[r²SCAN] black phosphorus (Cmce), substitutional C (CP), 1 in 24 (remark: doubtful: it includes the strain energy of another functional's geometry): substitution energy = 1.76 eV
[r2SCAN+SOC] chalcopyrite ZGP (I-42d), Bi on the Ge site (BiGe), 1 in 16 (remark: doubtful): substitution energy = 2.32 eV
[optB88-vdW] NiMnF6 (R-3), Sn on the Mn site (SnMn), 1 in 4: substitution energy = 0.51 eV
[HSE06] HfTi5N6 (P4/mmm), O substituting for N (site 3 of 4), 1 in 24 (remark: doubtful: it includes the strain energy of another functional's geometry): substitution energy = -1.65 eV
[r²SCAN] Cr (chromium metal) (Pm-3n), substitutional Ru (RuCr) (12-fold site), 1 in 32: substitution energy = -0.05 eV
[PET-OMat-S (machine-learned potential)] Ti3RuCoCu (P4mm), W substituting for Ti (next to 4 Co, 4 Ru and 6 Ti), 1 in 12: substitution energy = 1.52 eV
[PET-OMat-S (machine-learned potential)] Zn2Cu2Mg3P4 (P-3m1), Al on the Zn site (AlZn), 1 in 8: substitution energy = -0.09 eV
[BEEF-vdW] V4C2PS (P-6m2), B substituting for C, 1 in 8: substitution energy = 0.05 eV
[r²SCAN] RbNaS (P4/nmm), Cd substituting for Na, 1 in 8: substitution energy = 2.25 eV
[MS1] stannite HgCu2SiTe4 (I-42m), Ni on the Cu site (NiCu), 1 in 10 (remark: doubtful: it includes the strain energy of another functional's geometry): substitution energy = 0.57 eV
[r²SCAN] tetragonal zinc orthotitanate, Se on the O site (SeO) (next to 1 Ti and 3 Zn), 1 in 16: substitution energy = 3.87 eV
[rSCAN] La2O3 (lanthanum(III) oxide) (C2/m), N on the O site (NO) (6-fold site), under -1% of biaxial strain in the (11-20) plane, 1 in 18 (remark: doubtful: it includes the strain energy of another functional's geometry): substitution energy = 5.32 eV
[TM] ZrTiSnS6, Sb substituting for S (site 1 of 2) in a sheet, 1 in 24 (remark: doubtful: it includes the strain energy of another functional's geometry): substitution energy = 2.05 eV
[PBEsol] ordered Sn0.5Ge0.5Se2, Sb on the Sn site (SbSn) in a sheet, 1 in 4 (remark: doubtful): substitution energy = 0.40 eV
[PBEsol] L12-ordered PtFe3, Pb on the Fe site (PbFe), 1 in 24 (remark: doubtful): substitution energy = 1.15 eV
[r²SCAN] MgLa2Pd3As4 (P-4m2), Ca substituting for Mg, 1 in 4: substitution energy = -0.42 eV
[r2SCAN+rVV10] In5PtCa (P4/mmm), Co on the Pt site (CoPt), 1 in 4: substitution energy = 1.83 eV
[SevenNet-0 (machine-learned potential)] tetragonal iron disilicide, Pb on the Si site (PbSi), 1 in 16: substitution energy = 3.13 eV
[PBEsol] Al2Mo5Ti (R-3m), Ga on the Al site (GaAl), 1 in 8: substitution energy = 0.16 eV
[PBEsol] Al2Co4NbTi (P-4m2), Ta on the Ti site (TaTi), 1 in 4: substitution energy = 0.68 eV
[PBEsol] FeSn2 (iron distannide) (I4/mcm), Rh on the Fe site (RhFe), 1 in 8 (remark: not the ground state): substitution energy = -1.05 eV
[MACE-MPA-0+D3(BJ) (machine-learned potential)] Mg3Zn5S8 (P3m1), As substituting for S (site 5 of 8), 1 in 24: substitution energy = 3.28 eV
[r²SCAN] Mn5Si3-type Zr5Si3, Zn on the Si site (ZnSi), 1 in 12 (remark: doubtful): substitution energy = 1.72 eV
[rVV10] AlIr3V2 (P4/mmm), Ga on the Al site (Ga(Al)), 1 in 4 (remark: doubtful: it includes the strain energy of another functional's geometry): substitution energy = 1.09 eV
[r2SCAN+rVV10] tetragonal scheelite BiVO4 (I41/a), Ag substituting for V, 1 in 4: substitution energy = 11.76 eV
[LDA] ZrFeBr6 (C2/m), In on the Fe site (InFe), 1 in 4 (remark: doubtful: it includes the strain energy of another functional's geometry): substitution energy = -0.90 eV
[BEEF-vdW] CuAg4Mg5 (P4/mmm), In on the Ag site (InAg) (8-fold site), 1 in 16 (remark: doubtful: it includes the strain energy of another functional's geometry): substitution energy = 0.51 eV
[r²SCAN] Pt2In3 (P-3m1), Ni substituting for In (11-fold site), 1 in 18 (remark: doubtful): substitution energy = 1.58 eV
[r2SCAN+rVV10] Al6Fe (Cmcm), Ta on the Al site (TaAl) (site 2 of 3), 1 in 24: substitution energy = 0.01 eV
[vdW-DF2] Co7Zr4Ge6 (Im-3m), Ag on the Zr site (AgZr), 1 in 8 (remark: doubtful: it includes the strain energy of another functional's geometry): substitution energy = 2.75 eV
[r2SCAN+rVV10] Zr6CN (P-31c), P on the N site (PN), 1 in 4: substitution energy = 1.74 eV
[HSE06] Al5Ag4Ni (Pm), In on the Al site (InAl) (site 1 of 5), 1 in 20: substitution energy = 0.41 eV